Computed values

According to binary-encounter-Bethe (BEB) theory on G0W0 levels//ωB97X-D3(BJ), gaseous NiF(OH) (name: fluoro(hydroxo)nickel) (remark: not checked against measurements) has a maximum total ionisation cross section by electron impact of 6.60 Å² and an electron energy at the ionization cross section maximum of 118 eV.

According to PBE0-D3(BJ)/SMD//B3LYP-D4, Si-O scission in Si(CF3)(OH)2-OSiH3 by H3O⁺-mediated hydrolysis in water, modelling a low-k film or a silane-derived monolayer (3 extra explicit H2O, [etchant] = 1 M, associative pathway) (remark: this method missed its lab check; probably too high, as the hydronium must stay beside the bond) has a free energy of activation ΔG_act (25 °C, max. rise from reactants or any prior minimum) of 85.8 kJ/mol and a decadic logarithm of the Eyring–Polanyi rate per bond in s⁻¹ at 25 °C with etchant at 1 mol dm⁻³ of -2.2.

According to DFT (r2SCAN), Ta on Hf's site next to a vacancy of Hf in HfZrO4 (Pc) (polar orthorhombic phase, Hf and Zr in alternate (001) planes, charge -1, atom: Ta with 7 O at 1.95 to 2.19 Å, part of the defect) has a Ta Bader charge q (ground state) of 2.93 e.

According to PBEsol on HSE06 geometries, the point defect Zn_{Si} in zinc blende Si0.5Ge0.5 (#216) (an ordered alloy, charge -1, spin 1/2, about Cs symmetry, nucleus: Si with 4 Ge at 2.40 to 2.41 Å, 6.05 Å from the atom with the most spin, mean of 2 alike) (remark: probably depends on the cell's size; the isotropic part lacks core polarization) has an isotropic HFCC of ²⁹Si of -7.85 MHz and an anisotropic ²⁹Si hyperfine constant b (A∥ = a + 2b) of -3.40 MHz.

According to DFT (r2SCAN), P substituting for Sc at the coincidence interface of Al3Sc(111) with Ta-terminated WC-type TaN(0001) (one solute atom per 0.87 nm², matched at 1:4 surface cells, rotated by 0°, TaN strained by -1.6% and -1.6%) (remark: not checked against measurements; an idealized interface, with no sites tried inside the TaN) has a minimum segregation energy over all sites, relative to a substitutional site in bulk Al3Sc (negative if bound) of -1.29 eV.

At the HSE06 ΔSCF on r2SCAN+rVV10 geometries level, an O atom (bonded to C, and to La of the surface; one of 3 alike) of intact adsorbed Mo(CO)6 on bare hexagonal La2O3(0001) (coverage 0.83 per nm²) (remark: not checked against measurements; a bond of the surface opens; a little less sure, as it converged slowly) shows a core-level O 1s binding-energy shift relative to O bonded to C in gaseous hexacarbonylmolybdenum of -2.14 eV.

At the DFT (r2SCAN) level, Be-doped SiGe (F-43m, 6.25% of Si sites substituted, 1.5×10²¹ cm⁻³) (ordered alloy, neutral dopants in a periodic supercell, undoped r2SCAN lattice parameters, without SOC) (remark: the same calculation in HSE06 missed its lab check) shows a conductivity effective mass of the undoped host with the same number of holes in the rigid-band model of 0.390 m_0 and an unscreened plasma energy of the undoped host in the rigid-band approximation at the same hole concentration of 3.22 eV.

At the PBEsol + Landauer transport level, Ru-for-Si substitution at the Σ9 (221)[1-10] STGB of fluorite-structured CoSi2 (0.79 at/nm² of solute) (remark: the same calculation in r2SCAN missed its lab check on pure metals' clean boundaries; may not be converged) shows a segregation-induced change in GB specific resistance of 0.98 fΩ m², an AR of 2.87 fΩ m², an average electron reflection coefficient of 70.2 % and a conductance per area from the Landauer formula of 0.2443 ×10¹⁵ S/m².

At the PBEsol on r2SCAN+rVV10 geometries level, a vacuum-separated HfO2 (010) slab containing 6 cation planes and constructed from the non-centrosymmetric orthorhombic structure (space group Pca2_1) (polar along c, each face carrying 2 × 2 F in place of 2 O per 26 Å²) (remark: not checked against measurements; the bare film is only metastable; it may have no barrier to the lower form; only metastable) shows a reaction energy relative to the bare film per O replaced by 2 F, consuming HF and releasing H2O (negative if favorable) of -2.361 eV.

According to ωB97M-V/C-PCM//B3LYP-D4 with no outer waters and a literature proton hydration energy, the acid ionization [Mg(C6H6O7)(H2O)3](aq) ⇌ H⁺(aq) + [Mg(C6H5O7)(H2O)3]⁻(aq) (ligand, in any protonation state: citrate) (remark: the same calculation in ωB97M-V/SMD missed its lab check) has a pKa (25 °C) of 5.1.

According to optB88-vdW//rev-vdW-DF2, NiCl adsorbed on Ni-terminated δ-Ni2Si(100) (axes b < a < c) precovered with 22.9 Ni per nm² (1.05 nm² cell) (remark: the same calculation in rev-vdW-DF2 missed its lab check on clean surfaces) has a ΔE_f (vs. Ni(s), HCl(g), H2(g)) of -1.50 eV and a change in adsorption energy relative to the clean surface (positive = weaker binding) of -0.16 eV.

According to RPBE//r2SCAN+rVV10, the reaction Ti(NMe2)4 → Ti(NMe2)3* + NMe2* (dissociative adsorption) on bare InP(110) (1.47 nm² cell) (remark: r2SCAN+rVV10 missed its lab check on barriers; a higher saddle may lie on the way; the saddle covers only a later part of the step; the saddle covers only part of the step; the saddle may be that of another motion) has a reverse barrier height E_b,rev of 0.21 eV.

At the PBEsol ΔSCF on r2SCAN geometries level, the H_{i}-Sc_{Ga} complex in GaN (charge +1, atom: Ga with 4 N at 1.91 to 2.05 Å, 2.1 Å from the defect) (remark: such values missed their lab check, which had only other elements) shows a ΔE_B(Ga 2p) relative to the perfect crystal of 0.76 eV.

At the ωB97M-V//ωB97X-D3(BJ) level, the gas-phase dissociation W(C2Me2)(CO)5 → W(C2Me2)(CO)4 + CO (C2Me2: 2-butyne) (remark: not checked against measurements) shows a BDE at 0 K of 0.67 eV.

At the B3LYP-D4/C-PCM level, the second transition state in the aqueous cleavage of the Si-N bond of Si(SiH3)3-NHSiH3 (a cluster model of silicon-rich nitride) by F⁻ (3 further explicit waters, etchant at 1 mol/L, associative path; at this point: H transfer) shows a Si(central)–N(leaving) bond length of 2.005 angstrom and an unsigned wavenumber of the imaginary mode of 926 cm-1.

According to r2SCAN+rVV10, non-polar orthorhombic (Pbcn) HfO2 with La on 6.25% of the cation sites and compensating vacancies on 1.56% of the O sites (clamped to the polar phase's (111) plane at +3% biaxial strain, in its own lowest orientation, one quasi-random Hf30La2O63 cell) has an average Bader charge of La of 2.16 e, an average Bader charge of Hf of 2.73 e and an average Bader charge of O of -1.37 e.

According to HSE06 ΔSCF, a C atom (bonded to 1 H at 1.08 Å, 1 C at 1.55 Å and 2 Si at 1.85 to 1.93 Å; 1.2 Å from the defect's centre; 1.5 Å into the 4H-SiC from the interface at the Si face (0001) of 4H-SiC) at a regular C-C bond with added 2 F (charge 0; 0.4 Å into the 4H-SiC from the interface at the Si face (0001) of 4H-SiC) in a stack of SiO2 on the polar faces of 4H-SiC (model 4) (remark: atoms' shifts narrowly missed their lab check; one small model of the interface; a bond of the stack has broken; the named bond stays whole, and another breaks) has a C 1s binding energy minus its average over interior sites of the 4H-SiC without the defect of 0.45 eV.

According to r2SCAN+rVV10 with HSE06 band edges, interstitial Cr in BiSbTe3 (P2/m) (an ordered alloy) (remark: a lower state may be missing; a further charge may be stable; this method missed its lab check) has a lowest stable charge state q of 0.00 e.

At the DFT (r2SCAN) level, the H_{i}-Zr_{Sc} complex in bixbyite Sc2O3 (charge state 0, at the Sc site coordinated by 6 O at 2.08–2.16 Å) (remark: such values missed their lab check, which had only other elements) shows an initial-state chemical shift of the Sc 2p binding energy with respect to the defect-free host, averaged over 2 atoms located 2.7 Å from the center of the defect of 0.11 eV, a Sc 2p binding energy shift relative to defect-free bulk in the initial-state approximation (single atom 2.9 Å from the defect centre) of 0.19 eV, a Sc 2p binding energy shift relative to defect-free bulk in the initial-state approximation (single atom 3.3 Å from the defect centre) of 0.02 eV, a Sc 2p binding energy shift relative to defect-free bulk in the initial-state approximation (single atom 3.6 Å from the defect centre) of -0.06 eV, a Sc 2p binding energy shift relative to defect-free bulk in the initial-state approximation (single atom 4.2 Å from the defect centre) of 0.17 eV and a Sc 2p binding energy shift relative to defect-free bulk in the initial-state approximation (single atom 5.1 Å from the defect centre) of -0.19 eV.

At the harmonic transition-state theory on rev-vdW-DF2 level, the reaction CH3C* → CH3* + C* on Al/Cu-terminated η2-CuAl(001) (axes b < c < a) (remark: this method missed its lab check on barriers) shows a 200 °C forward rate constant, log10(k/s⁻¹) of -5.8, a 300 °C forward rate constant, log10(k/s⁻¹) of -2.5, a 400 °C forward rate constant, log10(k/s⁻¹) of -0.2 and a lg(k_rev/s⁻¹) at 300 °C, site-normalised, unit coverages of -1.3.

According to DD-PBE0 on r2SCAN geometries, an extra Ti atom in porous organosilicate glass (SiCOH) with two methyl groups to three Si (mean over cells' lowest sites) (remark: not checked against measurements; the glass is a bond-switching model; this method may prefer other sites) has a (+1/0) thermodynamic transition level above the valence band edge of 6.67 eV.

According to HSE06 on r2SCAN geometries, an In atom (neighbours O at 2.07, 2.13, 2.15, 2.21, 2.27 and 2.43 Å; nearest metal Ga at 2.94 Å; 4.46 Å from the defect) at an O vacancy with one H 3.4 Å away (charge 0; as H on metal; the missing O was bonded to 2 In and 1 Ga; the metals nearest to the vacant site are In at 2.0 Å, In at 2.1 Å, In at 3.4 Å, In at 3.5 Å and In at 3.7 Å) in amorphous In-Ga-O with In:Ga = 3:1 (remark: a learned potential made the glass; this form is never the stable one in HSE06) has a s-orbital spin population in the atom's PAW sphere of 0.001 electrons, an atomic p spin population (PAW sphere) of 0.000 electrons and a d component of the site-projected spin magnetisation (PAW sphere) of 0.001 electrons.

At the r2SCAN with semicore states level, a Zn atom (bonded to 4 O at 1.88 to 2.03 Å) in amorphous In-Ga-Zn oxide (In:Ga:Zn = 2:1:3) (defect-free, quenched sample 5) (remark: such values missed their lab check; a learned potential made the glass) shows a ⁶⁷Zn quadrupole coupling C_Q (eQV_zz/h) of 33.0 MHz.

According to r2SCAN on HSE06 geometries, hafnium-site vanadium in zircon-type HfSiO4 (charge 0, spin 1/2, about D2d symmetry, nucleus: O with 1 Si at 1.63 Å, 1 Hf at 2.11 Å and 1 V at 2.17 Å, 2.17 Å from the atom with the most spin, mean of 4 alike) (remark: in a test radical the isotropic part was over 25% off the all-electron value) has a ¹⁷O Fermi contact term of 6.72 MHz and a uniaxial hyperfine constant b of the oxygen-17 nucleus (A∥ = a + 2b) of 4.25 MHz.

At the level of a mean-field microkinetic model on r2SCAN+rVV10//rev-vdW-DF2 (worse than guessing on published processes), thermal ALD of Pt on Pt(111) from Pt(CH3)2(CO)2, then H2 (doses: 10 Pa for 2 s then 100 Pa for 10 s, with 5 s purges) (remark: this model missed its lab check; the model has no sink for the precursor's carbon, so any that stays limits growth; no sign that the precursor is stable; saturation is unsure, as dense layers rebuild the surface) shows a highest temperature of the ALD window, scanned from 50 to 400 °C of 400 °C.

According to rev-vdW-DF2 with HSE06 band edges, the point defect Sn_{Ga} in luzonite Ga0.75Al0.25As (#215) (ordered structure, atoms exchanged with the bulk elements) (remark: not checked against measurements) has a formation energy for E_F in the middle of the band gap of 1.01 eV and a defect charge state q (E_F at midgap) of 1 e.

At the transition-state theory with Eckart tunneling on ωB97M-V//ωB97X-D3(BJ) level, the gas-phase protolysis Ir(EtCp)(CO)2 + HCOOH → Ir(HCOO)(CO)2 + EtCpH (EtCpH: 1-ethylcyclopentadiene) (remark: this method missed its lab check on rates; part of the path wasn't followed, so the barrier may be higher) shows a log₁₀ of the second-order rate constant (cm³ molecule⁻¹ s⁻¹) in the infinite-pressure limit at 100 °C of -28.9, a log₁₀ of the second-order rate constant (cm³ molecule⁻¹ s⁻¹) in the infinite-pressure limit at 200 °C of -26.1, a log₁₀ of the second-order rate constant (cm³ molecule⁻¹ s⁻¹) in the infinite-pressure limit at 300 °C of -24.2 and a log₁₀ of the second-order rate constant (cm³ molecule⁻¹ s⁻¹) in the infinite-pressure limit at 400 °C of -22.9.

At the HSE06 on r2SCAN geometries level, an O atom (bonded to 3 In; 3.44 Å from the defect) at an O vacancy with one H 2.3 Å away (charge -1; as H on metal; the missing O was bonded to 1 In, 1 Ga and 1 Zn; the metals nearest to the vacant site are Ga at 1.6 Å, In at 1.8 Å, Zn at 2.6 Å, Zn at 2.9 Å and Ga at 3.4 Å) in a-In–Ga–Zn–O with cation ratio In:Ga:Zn = 2:1:1 (remark: such values missed their lab check; a learned potential made the glass; metals trap two of the electrons, and in HSE06 such forms are almost never as stable as charge +1) shows a NQCC C_Q for ¹⁷O of 4.13 MHz.

According to hybrid DFT (HSE06), Ni on Mg's site in MgZn3Se4 (P-43m) (an ordered alloy) has a nearest-neighbour Ni–Se distance, charge state 0 of 2.42 angstrom, an off-center distance of the Ni dopant, charge state 0 of 0.13 angstrom, a nearest-neighbour Ni–Se distance, charge state -1 of 2.42 angstrom and an off-center distance of the Ni dopant, charge state -1 of 0.02 angstrom.

At the HSE06 ΔSCF on r2SCAN+rVV10 geometries level, a C atom (bonded to H, O and 2 C; one of 3 alike) of intact adsorbed Al(OiPr)3 on α-Al2O3 (0001) (hydroxylated, bridging OH: 15.3 nm⁻²) (adsorbed at a surface density of 0.73 × 10¹⁴ per cm²) (remark: not checked against measurements) shows a core-level C 1s binding-energy shift (relative to C bonded to H, O and 2 C in gaseous Al(OiPr)3) of -1.08 eV.

According to r2SCAN ΔSCF, a Zn atom (neighbours O at 1.88, 2.08 and 2.11 Å; H at 1.63 Å; nearest metal Ga at 2.66 Å; 1.35 Å from the defect) at an O vacancy holding one H (charge -1; as H on metal; the missing O was bonded to 2 Ga and 2 Zn; nearest metals Zn at 1.3 Å, Ga at 1.9 Å, Ga at 2.4 Å, Zn at 2.5 Å and Zn at 2.9 Å) in amorphous In-Ga-Zn oxide (In:Ga:Zn = 1:1:4) (remark: not checked against measurements; a learned potential made the glass; metals trap two of the electrons, and in HSE06 such forms are almost never as stable as charge +1; without the cell's charged background, about 0.2 eV higher per unit of positive charge) has a Zn 2p core-level binding energy shift relative to the Zn average in the defect-free film of 0.48 eV.

At the PBE0-D3(BJ) on r2SCAN+rVV10 geometries level, the reaction Si-H + NH3 → Si-NH2 + H2 of one molecule with one Si-H bond in hydrogenated silicon-rich silicon nitride (SRN, a-SiN:H, H atomic fraction 13%) represented by Si52N56H16 (arithmetic mean across 3 typical bonds) (remark: barely checked against measurements; the glass is a bond-switching model; probably about 0.2 eV too low, to judge by coupled cluster on molecules; at some sites a higher saddle may lie on the way; at some sites it includes the molecule's move from another atom, where it may react more easily) shows an E_act with respect to the molecule's most favorable state next to the bond of 1.41 eV.